{"compound": "Sn2GeSi", "space_group": "P-6m2", "system": "neutral Sn vacancy (next to 3 Ge and 1 Sn), 32-atom cell", "method": "HISS", "density of states within about 0.4 eV of the Fermi level [states/eV per atom]": 0.112}
{"compound": "Ta2NbV2N5 (tantalum niobium vanadium nitride)", "space_group": "P3m1", "method": "TM", "density of states within about 0.4 eV of the Fermi level [states/eV per atom]": 0.133}
{"compound": "La-Hf-Ir compound LaHf2Ir2", "space_group": "I4/mmm", "method": "DFT-PBEsol", "density of states within about 0.4 eV of the Fermi level [states/eV per atom]": 0.778}
{"compound": "GaAl3N2As2", "space_group": "Pm", "system": "Zn-for-Al substitution (site 1 of 3), 1 in 12", "method": "DFT-PBEsol", "remark": "doubtful", "density of states within about 0.4 eV of the Fermi level [states/eV per atom]": 0.117}
{"compound": "Sc3Ag3InSe8 (scandium silver indium selenide)", "space_group": "R-3m", "system": "neutral In on the Sc site, 30-atom cell", "method": "DFT-HSE06", "density of states within about 0.4 eV of the Fermi level [states/eV per atom]": 0.357}
{"compound": "Mg-Cu-Ga compound MgCu3Ga2", "space_group": "P63/mmc", "system": "Cd-for-Mg substitution, 1 in 6", "method": "DFT-HSE06", "density of states within about 0.4 eV of the Fermi level [states/eV per atom]": 0.243}
{"compound": "Ti-Ni-Al compound TiNi2Al", "space_group": "P63/mmc", "system": "neutral Ti on the Ni site, 32-atom cell", "method": "DFT-r2SCAN", "density of states within about 0.4 eV of the Fermi level [states/eV per atom]": 0.637}
{"compound": "fcc Ir", "space_group": "Fm-3m", "system": "substitutional Na, 1 in 27", "method": "DFT-r2SCAN", "density of states within about 0.4 eV of the Fermi level [states/eV per atom]": 0.914}
{"compound": "La-Pd-Ag compound La4PdAg3", "space_group": "P4/mmm", "method": "AM05", "density of states within about 0.4 eV of the Fermi level [states/eV per atom]": 1.049}
{"compound": "Np-Al compound NpAl2", "space_group": "Fd-3m", "system": "neutral N interstitial defect, 24-atom cell", "method": "DFT-r2SCAN", "remark": "doubtful: the cells may be in different spin or electronic states, so their differences needn't come from the stated change", "density of states within about 0.4 eV of the Fermi level [states/eV per atom]": 0.757, "spin polarisation near the Fermi level [%]": 12.45, "net spin moment of the cell [μB]": 26.33, "largest spin moment on one atom [μB]": 3.501}
{"compound": "Sn3Se4", "system": "Bi substituting for Sn (site 1 of 2) in a sheet, 1 in 12", "method": "DFT-PBEsol", "density of states within about 0.4 eV of the Fermi level [states/eV per atom]": 0.432}
{"compound": "Ti-Nb-Mo compound Ti2NbMo5", "space_group": "I4/mmm", "system": "neutral Nb on the Mo site (next to 8 Mo), 32-atom cell", "method": "DFT-r2SCAN", "density of states within about 0.4 eV of the Fermi level [states/eV per atom]": 1.017}